Computed values

Calculations on substitutional aluminum on the zinc site complexed with substitutional sodium on the zinc site (Al$_\text{Zn}$–Na$_\text{Zn}$) in zinc-blende ZnS (defect charge 0, Cs point symmetry) with HSE06 at r²SCAN's lattice (remark: the defect has a further local mode, which wasn't calculated) yield an Al–S separation averaged over 4 neighbours of the defect's aluminum atom (64-site supercell, single-k-point sampling) of 2.259 Å.